Computed values

[HSE06-D3(BJ) on r²SCAN+rVV10 geometries] one H atom on free-standing pristine monolayer 1H-WS2 (remark: r2SCAN+rVV10 missed the one such barrier measured; bonds of the sheet break open; the atom probably desorbs more easily than it passes; partly strain, at r2SCAN+rVV10's lattice constant): barrier to pass through the sheet from where it lands = 1.04 eV
[harmonic transition-state theory on r²SCAN+rVV10//rev-vdW-DF2] the reaction AlH3(N(CH3)3)* → AlH3* + N(CH3)3* on Al-terminated γ-TiAl(110) precovered with 8.8 CH3 per nm², 1.37 nm² cell (remark: the same calculation in rev-vdW-DF2 missed its lab check on clean surfaces' barriers; the surface itself rearranges; the layer rearranges into a lower form than its reference; it may split as it lands; counts from the reactant's rearranged layer; the search may have missed a lower arrangement of the layer; may include a further rebuilding of the surface; the layer is metastable; only an estimate, as no saddle converged; the slab's lower magnetic state isn't used; may be too fast, as any rise to the separated fragments isn't counted): log10 of the forward rate constant in s⁻¹ (200 °C) = 6.3, log10 of the forward rate constant in s⁻¹ (300 °C) = 7.7, log10 of the forward rate constant in s⁻¹ (400 °C) = 8.7